H interstitial defect in a low-density amorphous InGaZnO$_{4}$ network (5.24 g cm⁻³), mean over 3 sites with 1 In + 1 Ga around the hydroxyl's O
functional: HSE06
remark: a learned potential made the glass; not checked against measurements
lowest single-hop barrier, charge +1, proton hopping to another O: 0.84 eV